Calculated properties

Q: What does r2SCAN+rVV10 give for Ia-3 Gd2O3(110) on I4mm BaSrTi2O6(100) [perovskite (110)]?
A: The work of interfacial separation is 1.31 J/m2, the minimum interfacial distance is 2.23 Å and the interfacial dipole energy is -1.18 eV.

Task: estimate the r2SCAN+rVV10 result for rhombohedral RbLaS2(10-11) with a monoclinic MgGeO3(110) overlayer.
Answer: work of interfacial separation 0.71 J/m2, minimum interfacial distance 2.44 Å and interfacial dipole energy 1.14 eV

Q: What does r2SCAN+rVV10 give for silver (001) in contact with TaN-terminated ditantalum nitride (11$\bar{2}$1) (ε-Fe2N structure)?
A: The work of separation (WoS) is 2.71 J/m2, the W$_{adh}$ (upper limit 2 × metal surface energy) is 2.59 J/m2, the contact angle θ is 0 deg and the equilibrium interface separation d$_{eq}$ is 2.15 Å.

Task: estimate the r2SCAN+rVV10 result for hexagonal manganese antimonide (10$\bar{1}$0)/hexagonal Zr$_{3}$Al$_{3}$C$_{5}$ (0001).
Answer: work of interfacial separation 1.61 J/m2, minimum interfacial distance 2.71 Å and Φ(MnSb) − Φ(Zr$_{3}$Al$_{3}$C$_{5}$) 1.89 eV

Q: What does r2SCAN+rVV10 give for hafnium oxide (010) (Pbca)/monoclinic indium tantalate (010)?
A: The work of interfacial separation is 2.85 J/m2, the minimum interfacial distance is 2.16 Å and the interfacial dipole energy is 0.76 eV.

Q: What does r2SCAN+rVV10 give for trigonal SrZn$_{2}$P$_{2}$ (0001)/trigonal titanium disulfide (0001)?
A: The work of interfacial separation is 0.58 J/m2, the minimum interfacial distance is 2.63 Å and the interfacial dipole energy is -1.40 eV.

Task: estimate the r2SCAN+rVV10 result for tetragonal manganese(II) fluoride (100)/orthorhombic lanthanum scandate (001).
Answer: work of interfacial separation 1.97 J/m2, minimum interfacial distance 1.94 Å and interfacial dipole energy 0.99 eV

Task: estimate the r2SCAN+rVV10 result for cubic magnesium ditelluride (100)/hafnium oxide (001) (Pbca).
Answer: work of interfacial separation 0.76 J/m2, minimum interfacial distance 1.98 Å and interfacial dipole energy 0.21 eV